MgNi2O3(O2) (Cmcm, #63) was studied in r²SCAN, where its enthalpy of formation equals -1.2 eV atom⁻¹. Within HSE, the (001) surface of LiYSiO4 (P21/c) (ending in O over O and Li, from the bulk band edges) is found to have an EA of 1.7 eV. The (111) surface of fcc cesium (outermost layer Cs, subsurface Cs) was studied in r²SCAN, where its surface relaxation Δz of the outer Cs atoms (relative to the slab center, outward positive) equals 0.00 Å. Within HSE, La substituting for Sr in SrAu2S2 (I41/amd, #141) (remark: further charges may be stable) is found to have a transition level ε(+/-) measured from the VBM of 2.39 eV and a transition level ε(+/-) measured down from the CBM of 0.04 eV.